Calculated properties

HSE06 run on RuNi₂Cu in No. 160, (112̄0)-oriented surface, thickness t = 3.8 Å finished: work function = 4.1 eV
HSEsol run on Ta₂MoPd in No. 123, (110)-oriented surface, thickness t = 11.4 Å finished: work function = 4.7 eV
LDA run on MgSc₄Ag₅ in No. 123, (110)-oriented surface, thickness t = 9.4 Å finished: work function = 3.8 eV
r2SCAN+rVV10 run on MgNi₄Ga₃ in No. 166, (101̄0)-oriented surface, thickness t = 4.7 Å (remark: doubtful: the cells may differ in a second way, such as a distortion that only some of them made, so their differences needn't come from the stated change) finished: work function = 3.9 eV